[PET-OMAD-S (machine-learned potential)] dyscrasite (Ag3Sb) in Pmm2, orthorhombic, +1% biaxial strain in the (001) plane: strain energy per atom = 0.884 meV atom⁻¹, ⟨σ∥⟩ (tension positive) = 0.738 GPa
[SevenNet-l3i5 (machine-learned potential)] SnGe4 in I-4m2, tetragonal, +0.75% shear strain between [100] and [001]: strain energy per atom = 0.094 meV atom⁻¹, shear stress = 0.155 GPa
[PET-OMat-S+D3(BJ) (machine-learned potential)] beta-silicon nitride, +0.5% biaxial strain in the (0001) plane: strain energy per atom = 0.847 meV atom⁻¹, ⟨σ∥⟩ (tension positive) = 2.638 GPa
[PET-OMat-S (machine-learned potential)] PtPdAuIn in Pmm2, -1% biaxial strain in the (001) plane: strain energy per atom = 1.982 meV atom⁻¹, ⟨σ∥⟩ (tension positive) = -1.821 GPa
[EAM (force field)] PdPt2Fe9 in P4/mmm, tetragonal, +3% biaxial strain in the (100) plane: strain energy per atom = 0.705 meV atom⁻¹, ⟨σ∥⟩ (tension positive) = -2.179 GPa
[PET-OMAD-S (machine-learned potential)] HgBa2Ca2Zn3O8 in P4/mmm, -0.8% uniaxial strain along [100]: strain energy per atom = 0.248 meV atom⁻¹, applied uniaxial stress (σ > 0 for tension) = -0.694 GPa
[DFT-PBE] zinc indium telluride in I-4, tetragonal, +1.6% biaxial strain in the (001) plane, other dimensions held: strain energy per atom = 2.762 meV atom⁻¹, ⟨σ∥⟩ (tension positive) = 0.787 GPa
[DFT-PBEsol] silicon dicarbide in P-3m1, trigonal, -0.5% biaxial strain in the (0001) plane: strain energy per atom = 0.980 meV atom⁻¹, ⟨σ∥⟩ (tension positive) = -2.668 GPa
[PET-OMat-S (machine-learned potential)] PtIrMo6 in Pm-3, cubic, +3.38% shear strain between [110] and [001]: strain energy per atom = 3.563 meV atom⁻¹, shear stress = 2.199 GPa
[PET-OMat-S (machine-learned potential)] Sn3ZrS8 in R-3m, rhombohedral, +1.6% uniaxial strain along [0001], other dimensions held: strain energy per atom = 1.387 meV atom⁻¹, applied uniaxial stress (σ > 0 for tension) = 1.132 GPa
[DFT-r2SCAN] rhombohedral antimony, -0.75% uniaxial strain along [1-100]: strain energy per atom = 0.388 meV atom⁻¹, applied uniaxial stress (σ > 0 for tension) = -0.488 GPa
[DFT (LDA)] NaI in Fm-3m, +2.4% biaxial strain in the (001) plane, other dimensions held: strain energy per atom = 5.623 meV atom⁻¹, ⟨σ∥⟩ (tension positive) = 1.135 GPa
[DFT (LDA)] boron nitride in P-6m2, hexagonal, -1% uniaxial strain along [11-20]: strain energy per atom = 2.386 meV atom⁻¹, applied uniaxial stress (σ > 0 for tension) = -9.137 GPa
[rigid-ion Morse (force field)] SnTiSr2O6 in I4/m, tetragonal, +3% uniaxial strain along [110], other dimensions held (remark: doubtful): strain energy per atom = 8.496 meV atom⁻¹, applied uniaxial stress (σ > 0 for tension) = 6.737 GPa
[PET-OMat-S+D3(BJ) (machine-learned potential)] MoW2S3Se3 in Cm, monoclinic, +1.6% biaxial strain in the (001) plane: strain energy per atom = 3.680 meV atom⁻¹, ⟨σ∥⟩ (tension positive) = 1.897 GPa
[GFN1-xTB (tight binding)] wurtzite SiGe, +4.5% biaxial strain in the (0001) plane: strain energy per atom = 41.98 meV atom⁻¹, ⟨σ∥⟩ (tension positive) = 5.756 GPa